Calculated properties

- t-ZrO2:La (P42/nmc) with 6.25% La on the cation sublattice and 1.56% charge-compensating V_O on the O sublattice, in-plane cell vectors of the polar phase's (111) plane scaled by -1% biaxial strain, own orientation of lowest energy, one special quasi-random Zr30La2O63 cell: r2SCAN+rVV10 average Bader charge of La 2.15 e, average Bader charge of Zr 2.69 e, average Bader charge of O -1.35 e
- non-polar orthorhombic (Pbcn) HfO2 with La on 6.25% of the cation sites and compensating vacancies on 1.56% of the O sites, with the dopants filling adjacent cation planes in turn, normal to the polar phase's c axis, stress-free, Hf30La2O63 cell: r2SCAN+rVV10 average Bader charge of La 2.14 e, average Bader charge of Hf 2.73 e, average Bader charge of O -1.37 e
- P42/nmc tetragonal ZrO2 containing 6.25% lanthanum and 6.25% tantalum on the metal sites, 0 GPa, Zr28La2Ta2O64 quasirandom supercell, single configuration: r2SCAN+rVV10 average Bader charge of La 2.16 e, average Bader charge of Zr 2.69 e, average Bader charge of Ta 3.00 e, average Bader charge of O -1.34 e